Q: What does PET-OMat-S+D3(BJ) (machine-learned potential) give for hexagonal Cs2AgAuTe2 in P-6m2?
A: The K0 is 28 GPa.

Q: What does DFT (LDA) give for triclinic AgInTeSe in P1?
A: The N(E) within ~0.4 eV of EF is 0.401 states/eV per atom and the mixing enthalpy with respect to R-3m AgInSe2 and R-3m AgInTe2 is 12.81 meV atom⁻¹.

Q: What does DFT-HSE06 give for rhombohedral V6WO12 in R-3 (in the In6WO12 lattice)?
A: The calculated band gap Eg is 2.49 eV.

Task: estimate the DSH result for trigonal CsTiO6Cl in P312.
Answer: calculated band gap Eg 4.80 eV

Task: estimate the DFT-r2SCAN result for tetragonal EuAgTeF in P4/nmm (in the EuAgSeF lattice).
Answer: softest optical mode frequency at q = 0 (negative if unstable) 64.15 cm⁻¹

Q: What does SevenNet-0 (machine-learned potential) give for orthorhombic RhAuAg4 in Pmmm?
A: The K0 is 101 GPa.

Task: estimate the DFT-HSE06 result for cubic CaCdSi in F-43m.
Answer: calculated lowest direct band-gap energy E_dir 1.331 eV

Task: estimate the revTPSS result for In2BNP2 in Cm (-2.25% uniaxial strain along [001]).
Answer: calculated band gap Eg 0.00 eV

Q: What does DFT-HSE06 give for rhombohedral Hf3NbN3 in R3m?
A: The volume per atom is 12.9 A^3/atom.

Task: estimate the AM05 result for CoAu2CuSn2 in Immm (remark: not the ground state).
Answer: N(E) within ~0.2 eV of EF 0.644 states/eV per atom, spin polarisation of the electronic states near the Fermi level -34.13 % and maximum atom-resolved spin moment 0.857 μB

Task: estimate the DFT-r2SCAN result for tetragonal ZrTaV2Ge2 in P4mm.
Answer: softest optical mode frequency at q = 0 (negative if unstable) 91.17 cm⁻¹

Q: What does rSCAN give for wurtzite indium monoantimonide (biaxially strained by -4.5% in the (0001) plane, cell otherwise fixed)?
A: The calculated band gap Eg is 0.31 eV.
Measurements on unstrained InSb (sphalerite, F-43m) find a band gap of 0.17 eV (300 K, direct).

Task: estimate the DFT-PBEsol result for orthorhombic TaNbGe in Fmmm (in the TaNbSi lattice).
Answer: softest optical mode frequency at q = 0 (negative if unstable) 95.16 cm⁻¹

Q: What does DFT-r2SCAN give for SrMgS2O8 in P-3m1?
A: The softest optical mode frequency at q = 0 (negative if unstable) is -69.26 cm⁻¹.

Q: What does HSEsol give for orthorhombic Ca2ZnNi2 in Immm (ε_biax = -0.8% in the (100) plane) (remark: without LO-TO splitting)?
A: The highest optical phonon frequency at Γ is 218 cm⁻¹.

Q: What does DFT-PBEsol give for A15 V3Ir (ε_biax = +3.6% in the (111) plane)?
A: The softest optical mode frequency at q = 0 (negative if unstable) is 124.6 cm⁻¹.